Calculated properties

* Cs2MoI6 (space group P-3m1), on the lattice of Cs2UI6: HSE06 magnetic moment per atom 0.2 Bohr magnetons per atom
* MgFe6As4 (space group P-6m2): r²SCAN magnetic moment per atom 1.1 Bohr magnetons per atom
* Pd3Co2 (space group Cmmm), spins 120° spiral: LDA magnetic moment per atom 0.0 Bohr magnetons per atom
* MoCoPt2 (space group Pmm2), spins up-down-up-down: HISS magnetic moment per atom 0.0 Bohr magnetons per atom
* Pt2EuC (space group #180): PBE+U magnetic moment per atom 1.7 Bohr magnetons per atom
* Au4CoGa (space group Cmmm): r2SCAN+rVV10 magnetic moment per atom 0.3 Bohr magnetons per atom
* NiCrHf2 (space group #123), at the lattice parameters of Hf2CrPt: vdW-DF-C09 (remark: doubtful) magnetic moment per atom 0.3 Bohr magnetons per atom
* Fe2Ni3Co (space group #156): N12 magnetic moment per atom 1.4 Bohr magnetons per atom
* CrCsP2S7 (space group #5): PBEsol magnetic moment per atom 0.3 Bohr magnetons per atom
* Ni3PtFe3Mn (space group #115): TASK magnetic moment per atom 0.0 Bohr magnetons per atom
* InPt2Cr (space group #123): WC magnetic moment per atom 0.0 Bohr magnetons per atom
* CsFeI3 (space group P63/mmc), spins ferromagnetic: PBEsol magnetic moment per atom 0.8 Bohr magnetons per atom